[DFT (PBEsol)] K4NiO4 (space group #12): volume = 17.4 Å^3/atom
[HSE12] orthorhombic CuGeO3, 2D sheet, 2 layers (remark: not the ground state): largest single-site spin moment (m_max) = 0.795 μB
[DFT (PBEsol)] VMnRuCo (space group #216): cell length a = 5.812 angstrom
[MACE-MPA-0 (machine-learned potential)] Ta2Te5Se3 (space group #6): polycrystalline shear modulus in the Voigt-Reuss-Hill approximation = 24.12 GPa, E_VRH = 58.62 GPa, highest Γ-point phonon frequency of the simulation cell = 183.1 cm-1, excess enthalpy over a mechanical mixture of P4/mcc TaTe4 and P4/mcc TaSe4 = 16.82 meV/atom, ν_VRH = 0.215, longitudinal acoustic velocity (polycrystalline average) = 2.970 km/s